Simulation summary

We ran VASP (PBEsol with hybrid band edges) on aluminum-doped 4H-SiC with a doping concentration of 10^17.75 cm⁻³, grown at 1550 °C, an anion share of 1 and a hydrogen pressure of 10^−1 bar (remark: hydrogen from H2 or its compound with the anion, whichever gives it the lower chemical potential; in holes, at the solubility limit) and found that its base-10 logarithm of the doping limit per cm³ is 16.92.